{"formula": "AgPSe(1 0 0)", "sg": "No. 62", "case": "18.4 Å film", "xc": "MS-PBEl", "density of states within about 0.2 eV of the Fermi level [states/eV per atom]": 0.126}
{"formula": "Al4CuNi2(0 1 0)", "sg": "No. 38", "case": "6.9 Å film", "xc": "HSE", "density of states within about 0.2 eV of the Fermi level [states/eV per atom]": 0.348}
{"formula": "MnN(1 1 0)", "sg": "No. 87", "case": "10.5 Å film", "xc": "GGA-PBEsol", "density of states within about 0.2 eV of the Fermi level [states/eV per atom]": 0.740}
{"formula": "Ni8In", "sg": "I4/mmm", "case": "(110) surface, 10.7 Å film", "xc": "LDA", "density of states within about 0.2 eV of the Fermi level [states/eV per atom]": 1.781, "spin polarisation near the Fermi level [%]": -67.34, "largest spin moment on one atom [μB]": 0.524}
{"formula": "Al6CuPt3", "sg": "No. 156", "xc": "mBEEF", "density of states within about 0.2 eV of the Fermi level [states/eV per atom]": 0.187}
{"formula": "Ag3BaY2(1 1 0)", "sg": "No. 123", "case": "7.9 Å film", "xc": "HSE", "density of states within about 0.2 eV of the Fermi level [states/eV per atom]": 0.881}
{"formula": "TaW6(10-10)", "sg": "No. 148", "case": "10.3 Å film", "xc": "GGA-PBEsol", "density of states within about 0.2 eV of the Fermi level [states/eV per atom]": 0.703}
{"formula": "Ni3Sn2", "sg": "No. 166", "xc": "HISS", "density of states within about 0.2 eV of the Fermi level [states/eV per atom]": 0.383}
{"formula": "NiRuY2(1 1 0)", "sg": "No. 225", "case": "7.1 Å film", "xc": "r2SCAN+rVV10", "remark": "doubtful", "density of states within about 0.2 eV of the Fermi level [states/eV per atom]": 0.653}
{"formula": "LaPdAuIn", "sg": "R3m", "xc": "r²SCAN", "density of states within about 0.2 eV of the Fermi level [states/eV per atom]": 0.611, "mean Fermi velocity [10⁵ m/s]": 5.248}
{"formula": "PV3(1 1 0)", "sg": "No. 82", "case": "13.1 Å film", "xc": "HSE12s", "density of states within about 0.2 eV of the Fermi level [states/eV per atom]": 0.477}
{"formula": "Co7Nb2(0 0 1)", "sg": "No. 12", "case": "11.7 Å film", "xc": "GGA-PBEsol", "density of states within about 0.2 eV of the Fermi level [states/eV per atom]": 1.354, "spin polarisation near the Fermi level [%]": -45.66, "largest spin moment on one atom [μB]": 1.486}
{"formula": "Al4CuIr5(1 1 0)", "sg": "No. 123", "case": "4.2 Å film", "xc": "GGA-PBEsol", "density of states within about 0.2 eV of the Fermi level [states/eV per atom]": 0.880}
{"formula": "La2Ni2Ga", "sg": "Cmmm", "case": "(100) surface, 9.8 Å film", "xc": "HSE", "density of states within about 0.2 eV of the Fermi level [states/eV per atom]": 0.577}
{"formula": "RhPt4Al5", "sg": "P4/m", "case": "(101) surface, 5.6 Å film", "xc": "HISS", "density of states within about 0.2 eV of the Fermi level [states/eV per atom]": 0.292}
{"formula": "SiZnZr2", "sg": "No. 38", "xc": "LDA", "density of states within about 0.2 eV of the Fermi level [states/eV per atom]": 0.635, "mean Fermi velocity [10⁵ m/s]": 3.667}
{"formula": "Co6Ti5Zn(0 0 1)", "sg": "No. 71", "case": "18.6 Å film", "xc": "GGA-PBEsol", "density of states within about 0.2 eV of the Fermi level [states/eV per atom]": 0.802, "spin polarisation near the Fermi level [%]": 11.31, "largest spin moment on one atom [μB]": 0.591}
{"formula": "RuO2", "sg": "C2/m", "case": "(100) surface, 20.7 Å film", "xc": "TASK", "density of states within about 0.2 eV of the Fermi level [states/eV per atom]": 0.513}
{"formula": "Fe5Co3PdNi", "sg": "P4mm", "case": "(110) surface, 5.7 Å film", "xc": "HISS", "density of states within about 0.2 eV of the Fermi level [states/eV per atom]": 0.180, "spin polarisation near the Fermi level [%]": 28.84, "largest spin moment on one atom [μB]": 3.432}
{"formula": "B2 GaRh(1 1 0)", "case": "6.4 Å film", "xc": "WC", "density of states within about 0.2 eV of the Fermi level [states/eV per atom]": 0.525}
{"formula": "Ir2Si(0 0 1)", "sg": "No. 62", "case": "3.8 Å film", "xc": "GGA-PBEsol", "density of states within about 0.2 eV of the Fermi level [states/eV per atom]": 1.207}
{"formula": "Ga2PdRu", "sg": "No. 225", "xc": "HSE", "density of states within about 0.2 eV of the Fermi level [states/eV per atom]": 0.334, "mean Fermi velocity [10⁵ m/s]": 5.606}
{"formula": "Co6FeGa5(0 1 0)", "sg": "No. 65", "case": "6.0 Å film", "xc": "LDA", "density of states within about 0.2 eV of the Fermi level [states/eV per atom]": 0.905, "spin polarisation near the Fermi level [%]": -32.28, "largest spin moment on one atom [μB]": 2.411}
{"formula": "BBi2Sc4(0 0 1)", "sg": "No. 139", "case": "15.0 Å film", "xc": "HISS+SOC", "density of states within about 0.2 eV of the Fermi level [states/eV per atom]": 0.623}